First-principles data

According to RPBE on rescaled r2SCAN geometries, a free-standing 1.75 nm thick (112) film of NbP [I41md] (16 atomic layers, unlike faces with the top one Nb-terminated) (remark: functionals differ widely on its moments) has a max. site magnetic moment of 0.00 Bohr magnetons.
According to DFT (r2SCAN), a free-standing 0.99 nm diameter [100] nanowire of TaN (tantalum mononitride) [Fm$\bar{3}$m] (Ta$_{16}$N$_{16}$ per period, 32 atoms in total) (remark: magnetic here, unlike the bulk, perhaps spuriously; functionals differ widely on its moments) has a max. site magnetic moment of 0.14 Bohr magnetons, a minimum local magnetic moment (negative if antiparallel to the largest) of -0.03 Bohr magnetons and a Σμ_i over all atoms in the 32-atom cell of 1.59 Bohr magnetons.